Co2Al9 (P21/c), (001) surface, ending in Co over 2 Al and, on the other side, ending in Al over 3 Al; r2SCAN; mean surface energy: 1.61 J/m²; mean tensile surface stress averaged over directions: 1.4 N/m